First-principles data

According to harmonic transition-state theory on optB88-vdW//rev-vdW-DF2, CHC(CF3)O* + O* → CC(CF3)O* + OH* on Rh(211) (remark: the same calculation in rev-vdW-DF2 missed its lab check on barriers) has a log10 of the forward rate constant in s⁻¹ at 200 °C, per site at unit coverages of 5.4, a log10 of the forward rate constant in s⁻¹ at 300 °C, per site at unit coverages of 6.7, a log10 of the forward rate constant in s⁻¹ at 400 °C, per site at unit coverages of 7.6 and a common logarithm of the rate constant of the back reaction in s⁻¹ per site, at 300 °C and unit coverages of 0.7. According to r2SCAN+rVV10, the reaction Ru(tmm)(CO)3 → C7H5O3Ru* + H* (by C-H scission; Ru(tmm)(CO)3 = tricarbonyl(trimethylenemethane)ruthenium) at a full inhibitor layer of 1,2,4-triazole (bound by triazole → C2H3N3*; 3.8 per nm²) on bare Ru(0001) (1.57 nm² cell) (remark: not checked against measurements) has an ETS relative to the separated reactants of 0.43 eV, an activation barrier from the adsorbed state of 1.17 eV, a change in transition-state energy on inhibition, inhibited minus uninhibited, most favourable site on each surface of 4.07 eV and a reaction energy from the separated reactants to the adsorbed products of -0.28 eV. At the LAK on r2SCAN geometries level, a Zn atom (bonded to 4 O at 1.89 to 2.15 Å) in amorphous InGaZnO_x (In/Ga/Zn molar ratio 1/1/4) (non-defective cell, melt-quench realization 3) (remark: such values missed their lab check; a learned potential made the glass) shows an electric quadrupole interaction constant C_Q(⁶⁷Zn) of -25.6 MHz. At the rev-vdW-DF2 with HSE06 band edges level, Ta in an interstitial position in CuAu-ordered Ga0.5Al0.5As (ordered structure, atoms exchanged with the bulk elements) (remark: a lower state may be missing; not checked against measurements) shows an energy of defect formation with the Fermi level at the gap centre of 3.80 eV and a ground-state defect charge for EF − EV = Eg/2 of 1 e.